[DFT-r2SCAN] Cu2Au2Ga [C2/c]: width of the photon-energy range with hyperbolic dispersion = 0.00 eV, average imaginary part of the interband relative permittivity (800–2500 nm) = 44
[r2SCAN shifted to the HSE06 gap] Ra2CdMoO6 [Fm-3m]: n_∞ = 2.21, optical permittivity ε_opt = 4.86, refractive index at a wavelength of 589 nm = 2.29, Abbe coefficient = 19, photon energy hν at the 1 per micron onset of direct absorption = 3.96 eV, calculated E_onset − E_g = 0.27 eV
[r2SCAN+U+rVV10] TlMnSnBr6 [P312]: in-plane (ab) hole effective mass = 8.9 m₀, hole eff. mass (c direction) = 13 m₀
[DFT-r2SCAN] Ti2Co2Ir2ZnIn [P-4m2]: net magnetization = 0.00 μB/atom
[DFT-r2SCAN] Sc₂Zr₅In [Amm2]: C_abs/V of a small sphere in water (400–700 nm) = 15 μm²/μm³, C_abs/V of a small sphere in water (700–1350 nm) = 4.4 μm²/μm³
[DFT-r2SCAN] ScMg₂Cu [I4/mmm]: stiffness coefficient c11 = 92.4 GPa, stiffness coefficient c12 = 35.4 GPa, stiffness coefficient c13 = 48.1 GPa, stiffness coefficient c33 = 71.0 GPa, stiffness coefficient c44 = 46.6 GPa, stiffness coefficient c66 = 42.6 GPa
[DFT-r2SCAN] ErCoC₂ [Amm2]: ρλ along the worst axis = 31.8 ×10⁻¹⁶ Ω m²
[r2SCAN+rVV10 shifted to the HSE06 gap] BaB₂Se₄ [Cccm]: calculated E_onset − E_g = 1.11 eV, photon energy hν at the 10 per micron onset of direct absorption = 3.94 eV, α_dir(589 nm) = 0.00 per μm, ideal solar cell efficiency η (thickness L = 0.5 μm, direct absorption) = 0.8 %
[DFT-r2SCAN] Rh3Ir [Cmmm]: colour parameter L* = 92, a* value = -1, CIE 1976 b* coordinate = 3, CIE 1976 a,b chroma = 3
[r2SCAN+rVV10] La₄GeSb₂ [I-42d]: volume = 31.4 Å^3/atom
[r2SCAN+rVV10] CsLuCoSe₃ [Cmcm]: average QTAIM charge of Cs = 0.81 e, average QTAIM charge of Lu = 1.90 e, average QTAIM charge of Co = 0.70 e, average QTAIM charge of Se = -1.14 e
[DFT-r2SCAN] LaPuPd₂As₂O₂ [P4mm]: La 5d PDOS per atom integrated over occupied states = 1.4, occupied La 5d band center relative to the Fermi level = -4.20 eV, La 4f PDOS per atom integrated over occupied states = 0.2, occupied La 4f band center relative to the Fermi level = -3.13 eV, Pu 6d PDOS per atom integrated over occupied states = 1.6, occupied Pu 6d band center relative to the Fermi level = -4.29 eV
[DFT-r2SCAN] ZrTi₂S [Pnma]: Zr 4d partial density of states at the Fermi level per eV per Zr atom = 0.49, Ti 3d partial density of states at the Fermi level per eV per Ti atom = 0.68, S 3p partial density of states at the Fermi level per eV per S atom = 0.031
[DFT-r2SCAN] LaMg₉Ni₃ [C2/m]: La 5d PDOS per atom integrated over occupied states = 3.2, occupied La 5d band center relative to the Fermi level = -1.44 eV, La 4f PDOS per atom integrated over occupied states = 0.1, occupied La 4f band center relative to the Fermi level = -1.16 eV, Ni 3d PDOS per atom integrated over occupied states = 9.1, occupied Ni 3d band center relative to the Fermi level = -1.37 eV
[DFT-r2SCAN] Hf3N [R-3c]: Hf 5d partial density of states at the Fermi level per eV per Hf atom = 0.75, N 2p partial density of states at the Fermi level per eV per N atom = 0.13
[DFT-r2SCAN] Ti3VC2As2 [P3m1]: ε″ (interband, 3 eV) = 15, ε″ (interband, 5 eV) = 12